Simulation summary

Within DFT (r2SCAN), TaNbO$_{5}$ (Cm) (remark: doubtful: it relaxed to a cell whose proportions differ from the given one's by over 8%) is found to have an arithmetic mean of the Voigt and Reuss shear moduli of 24.42 GPa, an aggregate Young's modulus Y (VRH) of 64.99 GPa, an E$_{mix}$ (ref. Ta$_{2}$O$_{5}$ and Nb$_{2}$O$_{5}$, both C2/m) of 2.013 meV atom⁻¹, a Poisson's ratio (Hill) of 0.331, a v$_{L}$ (polycrystal) of 4.459 km/s and a transverse elastic wave velocity in the polycrystal of 2.242 km/s.

Within hybrid DFT (HSE06), a substitutional Ga impurity at the Te site in strontium tellurite (P2$_{1}$/c) (site fraction 1/8) is found to have a substitutional energy of 0.63 eV.

Within DFT (r2SCAN), a (110) slab of Sc$_{2}$HfPd$_{3}$Ge$_{3}$ (Amm2) (5.5-Å-thick slab) is found to have a surface formation energy of 1.86 J m⁻².

A neutral Cu vacancy (site 4 of 4) in Cu$_{8}$In$_{3}$Sn (Cm) (36-atom simulation cell) was studied in DFT (LDA), where its DOS near E$_{F}$ (about ±0.4 eV) equals 0.263 states/eV per atom.

A substitutional Fe impurity at the Si site in high-pressure clinoenstatite (magnesium metasilicate) (C2/c) (12.5% Fe-doped) was studied in DFT (LDA) (remark: doubtful), where its calculated largest spacing between adjacent energy levels near the Fermi level equals 1.747 eV. Experimentally, undoped MgSiO3 (enstatite, Pbca) has a band gap of 8.8 eV (300 K, normal-incidence specular reflectance).

Within DFT (r2SCAN), neutral Ga on the Ca site in Ca$_{2}$PtZn$_{3}$Ga$_{4}$ (P$\bar{4}$m2) (30-atom simulation cell) is found to have a DOS near E$_{F}$ (about ±0.4 eV) of 0.394 states/eV per atom.

Within PBEsol+D3(BJ), CaSnSe$_{2}$ (P4/mmm) is found to have a second-order elastic constant C$_{44}$ of 14.76 GPa, a Poisson's ratio (Hill) of 0.277, a v$_{L}$ (polycrystal) of 4.403 km/s, a transverse elastic wave velocity in the polycrystal of 2.444 km/s and a Θ$_{D}$ (elastic) of 275.8 K.

Within DFT (r2SCAN), a (100) slab of Ti$_{6}$RhCu (I4/mmm) (6.4-Å-thick slab) is found to have a surface formation energy of 2.01 J m⁻².

A two-dimensional (2D) nanosheet of HfSTe (P2/m) (4-layer slab) was studied in HSE06+D3(BJ), where its calculated band gap equals 0.00 eV.

The neutral P self-interstitial in GaAl$_{2}$N$_{2}$P (P3m1) (24-atom simulation cell) was studied in hybrid DFT (HSE06), where its DOS near E$_{F}$ (about ±0.4 eV) equals 0.058 states/eV per atom.

Within rev-vdW-DF2, a neutral O vacancy in Ba2YbReO6 (Fm-3m) (40-atom cell) is found to have a DOS near E$_{F}$ (about ±0.4 eV) of 0.564 states/eV per atom.

IrPd$_{2}$Te$_{6}$ (P$\bar{3}$1m) was studied in r2SCAN+SOC, where its calculated band gap equals 0.00 eV.